Q: What does r2SCAN meta-GGA give for ScMn6AlGe5 (P-6m2)?
A: The bulk modulus K is 123 GPa.

Task: estimate the r2SCAN meta-GGA result for Li2FeTiO4 (Cm).
Answer: formation energy per atom -2.45 eV per atom

Task: estimate the r2SCAN meta-GGA result for Zr2NiAl3 (R-3m).
Answer: modulus of rigidity 95 GPa and modulus of elasticity 230 GPa

Task: estimate the r2SCAN meta-GGA result for Al3C (R-3m).
Answer: atomic volume 13.3 Å^3/atom

Task: estimate the r2SCAN meta-GGA result for Co2PS3 (P21).
Answer: largest atomic magnetic moment 0.89 μ_B, spontaneous magnetization 0.14 T, magnitude of the spin polarization at the Fermi level 100 % and energetic preference for ferromagnetism over the lowest-lying alternative ordering 15 meV per magnetic atom

Q: What does QSGW give for BaW2O6 (C2/m)?
A: The computed band gap E_g is 3.64 eV.

Task: estimate the r²SCAN+U result for Sr2La2CoW2O12 (R-3m).
Answer: computed smallest valence-to-conduction band separation at the same k-point 2.52 eV

Q: What does r²SCAN+U give for K2Ni3F8 (C2/m)?
A: The formation energy per atom is -2.53 eV per atom.